When monoclinic Cd<sub>3</sub>InGa<sub>2</sub>Sb<sub>3</sub>S<sub>3</sub> (space group Cm) is calculated with PBEsol+D3(BJ) (remark: doubtful: it includes the strain energy of another functional's geometry), the energy relative to the composition-weighted average of CdGaSbS and CdInSbS in their R3m forms is -1.327 meV/atom.